First-principles data

PBEsol run on Ru solute at the Σ5 (210)[001] STGB in bcc Mo, 1.13 solutes per nm² of boundary (remark: the same calculation in r2SCAN missed its lab check) finished: solute segregation energy from its most stable site in bulk Mo to the most favourable segregation site (negative for exothermic segregation) = -0.92 eV